| Crystal | Case | Functional | Length of the new Hf-Si bond in the product [Å] | Length of the new Cl-Si bond in the product [Å] |
|---|---|---|---|---|
| Cl-passivated Si(100)-2×1 with each dimer atom bonded to one Cl | reaction HfCl4 → HfCl3* + Cl* (opening one of the surface's Si-Si bonds), 1.18 nm² cell | r²SCAN+rVV10 | 2.81 | 2.07 |